Computed values

| crystal | symmetry | method | calculated band gap [eV] | experiment |
|---|---|---|---|---|
| ScPb2BiO6 | Amm2, no. 38 | B3LYP | 1.1 | - |
| BP | Fm-3m | GFN1-xTB (tight binding) | 0.0 | BP (phase not stated): band gap = 2.1 eV (indirect, approximate) |